Calculated properties

Compound & System & Theory & Remark & top-interface CBO shift from the stoichiometric-interface value [eV] \\
\hline
a shorted capacitor of polar (Pca21) HfO2 (001) between Mo(110) electrodes & 8 cation planes thick, bcc Mo strained to fit the film, abrupt single-domain model, polarization counted from cubic fluorite, with 1/2 O added for each outermost cation at its top interface, polarized away from the top interface & TASK on r2SCAN+rVV10 geometries & not checked against measurements & -0.16 \\
a shorted capacitor of polar (Pca21) Hf0.5Zr0.5O2 (001) between W(110) electrodes & 8 cation planes thick, ordered alloy, bcc W strained to fit the film, abrupt single-domain model, polarization counted from cubic fluorite, with Sc in place of all the outermost cations and 1/2 O removed for each outermost cation at its top interface, polarized toward the top interface & TASK on r2SCAN+rVV10 geometries & not checked against measurements; the film became distorted at an interface & -1.38 \\
Ru/o-HfO$_2$/Ru stack in short circuit ((111)-oriented Pca2_1 film, (0001)-oriented metal) & 6 cation planes thick, hcp Ru strained to fit the film, abrupt single-domain model, polarization counted from cubic fluorite, with 1/2 O removed for each outermost cation at its top interface, polarized toward the top interface & PBEsol on r2SCAN+rVV10 geometries & not checked against measurements & -0.42 \\
short-circuited RuO$_2$(100)/Hf$_{0.5}$Zr$_{0.5}$O$_2$(001)/RuO$_2$(100) capacitor with a polar Pca2_1 film and O-terminated electrodes & 8 cation planes thick, ordered alloy, rutile RuO2 strained to fit the film, abrupt single-domain model, polarization counted from cubic fluorite, with 1/2 O added for each outermost cation at its top interface, polarized away from the top interface & PBEsol on r2SCAN+rVV10 geometries & not checked against measurements; sensitive to spin; the film became distorted at an interface; sensitive to spin in the reference capacitor; the reference film became distorted at an interface & 0.36 \\
short-circuited Pt(111)/wurtzite AlN(0001)/Pt(111) capacitor & 8 cation planes thick, fcc Pt strained to fit the film, single domain, with 1/3 O added for each outermost cation at its top interface, polarized toward the top interface & PBEsol on r2SCAN+rVV10 geometries & not checked against measurements; an electrode reconstructed; an interface reacted; an electrode reconstructed in the reference capacitor & -1.20 \\